Computed values

fresnoite-type Rb₂V₃O₈ | PBE+U | largest spin moment on one atom: 1.020 μB